DFT results

A surface Mo atom (bonded to O and 10 Mo, and to O of the adsorbate; 1.1 Å below the adsorbate-free surface's top heavy atom; one of 2 alike) beside reacted SiMe3(OEt) (split into C3H9Si (on O) and C2H5O (on Mo)) on 0.5 ML O(3-fold hollow)/Mo(110)-(2×1) (coverage 0.89 per nm²) was studied in RPBE ΔSCF on r2SCAN+rVV10 geometries (remark: its lab check passed, but had no case like this; other products may be lower), where its molybdenum 3d5/2 electron binding energy below the Fermi level after calibration against a single experimental peak equals 228.10 eV and its ΔBE(Mo 3d5/2) vs. the substrate peak equals 0.21 eV.